{"compound": "tetragonal Ba2NbO6Ru", "space_group": "P4/mmm, No. 123", "system": "at 7.5 GPa", "method": "DFT (r2SCAN)", "density of states within about 0.2 eV of the Fermi energy [states/eV per atom]": 0.184, "spin polarisation near the Fermi level [%]": -77.51, "maximum site-projected spin moment [μB]": 0.720}
{"compound": "PdTe2", "space_group": "P-3m1", "system": "on the lattice of NiTe2", "method": "DFT (LDA)", "density of states within about 0.2 eV of the Fermi energy [states/eV per atom]": 0.483}
{"compound": "AgCu3Ni2Sn2", "space_group": "R3m", "system": "at 10 GPa", "method": "MS2", "density of states within about 0.2 eV of the Fermi energy [states/eV per atom]": 0.356}
{"compound": "Ag6CSe", "space_group": "P-6m2", "method": "DFT (PBE)", "density of states within about 0.2 eV of the Fermi energy [states/eV per atom]": 0.278}
{"compound": "Pt", "space_group": "Fm-3m", "method": "WC", "density of states within about 0.2 eV of the Fermi energy [states/eV per atom]": 1.820, "average Fermi velocity [10⁵ m/s]": 4.232}
{"compound": "rhombohedral ordered Hf0.5Ti0.5C", "space_group": "R-3m, No. 166", "system": "-2.25% biaxial strain in the (0001) plane", "method": "PW91", "density of states within about 0.2 eV of the Fermi energy [states/eV per atom]": 0.147}
{"compound": "rhombohedral As5Ge3", "space_group": "R3m, No. 160", "system": "at 1 GPa", "method": "rev-vdW-DF2", "density of states within about 0.2 eV of the Fermi energy [states/eV per atom]": 0.337}
{"compound": "orthorhombic PdPtSi2", "space_group": "Pmn2_1, No. 31", "method": "DFT (PBE)", "density of states within about 0.2 eV of the Fermi energy [states/eV per atom]": 0.230}
{"compound": "Li3Au3PAs", "space_group": "P3m1", "method": "DFT (PBE)", "density of states within about 0.2 eV of the Fermi energy [states/eV per atom]": 0.106}
{"compound": "monoclinic Mo5W", "space_group": "C2/m, No. 12", "system": "+2% biaxial strain in the (100) plane", "method": "DFT (r2SCAN)", "density of states within about 0.2 eV of the Fermi energy [states/eV per atom]": 0.527, "elastic strain energy [meV per atom]": 16.91, "mean in-plane stress σ_∥ (positive = tensile) [GPa]": 8.673}
{"compound": "TaWS3Se", "system": "sheet, -2% uniaxial strain in its plane, at right angles to a shortest lattice vector", "method": "DFT (PBEsol)", "density of states within about 0.2 eV of the Fermi energy [states/eV per atom]": 0.510, "elastic strain energy [meV per atom]": 4.653, "uniaxial stress (tension positive) [N/m]": -2.384}
{"compound": "cubic Ag3Zn", "space_group": "Pm-3m, No. 221", "system": "on the lattice of Hg3Zn", "method": "DFT (PBE)", "density of states within about 0.2 eV of the Fermi energy [states/eV per atom]": 0.308}
{"compound": "orthorhombic N5Nb2Ti3", "space_group": "Immm, No. 71", "system": "+2% biaxial strain in the (001) plane", "method": "DFT (PBEsol)", "density of states within about 0.2 eV of the Fermi energy [states/eV per atom]": 0.462, "mean in-plane stress σ_∥ (positive = tensile) [GPa]": 10.52}
{"compound": "orthorhombic ordered Zr0.5Ti0.5Si", "space_group": "Pmn2_1, No. 31", "method": "PW91", "density of states within about 0.2 eV of the Fermi energy [states/eV per atom]": 0.301}
{"compound": "cubic CeN2", "space_group": "Fm-3m, No. 225", "system": "at 6 GPa", "method": "DFT (PBE)", "density of states within about 0.2 eV of the Fermi energy [states/eV per atom]": 0.886, "average Fermi velocity [10⁵ m/s]": 3.333}
{"compound": "tetragonal CdCuO2", "space_group": "P4/mmm, No. 123", "method": "vdW-DF-C09", "density of states within about 0.2 eV of the Fermi energy [states/eV per atom]": 0.203, "average Fermi velocity [10⁵ m/s]": 5.881}
{"compound": "L12 AuCu3", "method": "DFT (LDA)", "density of states within about 0.2 eV of the Fermi energy [states/eV per atom]": 0.279, "average Fermi velocity [10⁵ m/s]": 8.614}
{"compound": "monoclinic FeNi", "space_group": "C2/m, No. 12", "system": "-3% uniaxial strain along [010]", "method": "PW91", "density of states within about 0.2 eV of the Fermi energy [states/eV per atom]": 1.008, "average Fermi velocity [10⁵ m/s]": 2.605, "spin polarisation near the Fermi level [%]": -56.54, "maximum site-projected spin moment [μB]": 2.510, "measured": "unstrained Fe0.5Ni0.5 (alloy, Fm-3m): ordered moment = 2.6 μB (for Fe, neutron diffraction and magnetometry)"}
{"compound": "orthorhombic Hf2N5Nb2Zr", "space_group": "Imm2, No. 44", "method": "DFT (r2SCAN)", "density of states within about 0.2 eV of the Fermi energy [states/eV per atom]": 0.385}
{"compound": "rhombohedral MoTi", "space_group": "R-3m, No. 166", "method": "DFT (PBE)", "density of states within about 0.2 eV of the Fermi energy [states/eV per atom]": 1.307, "average Fermi velocity [10⁵ m/s]": 3.995, "structural energy difference relative to the Pmm2 form [meV per atom]": 259.8}
{"compound": "hexagonal NRe2", "space_group": "P6_3/mmc, No. 194", "method": "DFT (PBE)", "density of states within about 0.2 eV of the Fermi energy [states/eV per atom]": 0.377}
{"compound": "trigonal MoN3Nb2", "space_group": "P-3m1, No. 164", "method": "DFT (r2SCAN)", "density of states within about 0.2 eV of the Fermi energy [states/eV per atom]": 0.530}
{"compound": "monoclinic AlAs2B3Bi2", "space_group": "Cm, No. 8", "method": "DFT (PBE)", "density of states within about 0.2 eV of the Fermi energy [states/eV per atom]": 0.188}
{"compound": "L12 Ni3Fe", "space_group": "Pm-3m", "method": "DFT (PBE)", "density of states within about 0.2 eV of the Fermi energy [states/eV per atom]": 0.727, "average Fermi velocity [10⁵ m/s]": 3.349, "spin polarisation near the Fermi level [%]": -59.64, "maximum site-projected spin moment [μB]": 2.939, "structural energy difference relative to the R-3m form [meV per atom]": -81.45, "measured": "ordered moment = 2.97 μB (Cu3Au type (L1_2), for Fe, 298 K, neutron diffraction and magnetization)"}
{"compound": "orthorhombic Br2CrO2Ti", "space_group": "Pmm2, No. 25", "method": "rVV10", "density of states within about 0.2 eV of the Fermi energy [states/eV per atom]": 0.677, "spin polarisation near the Fermi level [%]": 99.74, "maximum site-projected spin moment [μB]": 2.567}
{"compound": "hexagonal Co2OS", "space_group": "P-6m2, No. 187", "system": "at 2.5 GPa", "method": "DFT (PBE)", "remark": "doubtful", "density of states within about 0.2 eV of the Fermi energy [states/eV per atom]": 0.610}
{"compound": "hexagonal BNaPt3", "space_group": "P6/mmm, No. 191", "method": "DFT (PBE)", "density of states within about 0.2 eV of the Fermi energy [states/eV per atom]": 0.304}
{"compound": "CoPt2NiSi4", "space_group": "Pm", "method": "revPBE", "density of states within about 0.2 eV of the Fermi energy [states/eV per atom]": 0.255}
{"compound": "orthorhombic Hf2NbSi4Ta", "space_group": "Pmmm, No. 47", "method": "DFT (PBEsol)", "density of states within about 0.2 eV of the Fermi energy [states/eV per atom]": 0.501}
{"compound": "L12 AlFe3", "method": "DFT (PBEsol)", "density of states within about 0.2 eV of the Fermi energy [states/eV per atom]": 0.614, "average Fermi velocity [10⁵ m/s]": 2.818, "spin polarisation near the Fermi level [%]": -13.09, "maximum site-projected spin moment [μB]": 2.276, "measured": "AlFe3 (D03, Fm-3m): ordered moment = 1.46 μB (for Fe, Fe1 site)"}
{"compound": "rhombohedral NbO6Pb2Zr", "space_group": "R3m, No. 160", "method": "DFT (LDA)", "density of states within about 0.2 eV of the Fermi energy [states/eV per atom]": 0.346}
{"compound": "orthorhombic CoMoRhW", "space_group": "Pmmm, No. 47", "system": "at 7.5 GPa", "method": "PW91", "density of states within about 0.2 eV of the Fermi energy [states/eV per atom]": 0.553, "average Fermi velocity [10⁵ m/s]": 5.955}